First-principles data

Within MACE-MPA-0 (machine-learned potential), Sn2Ag3Ni3 (Pmm2, No. 25) is found to have a bulk modulus of 97 GPa.

HfNbCN (P-6m2) was studied in PET-MAD-S 1.6 (machine-learned potential), where its bulk modulus equals 190 GPa.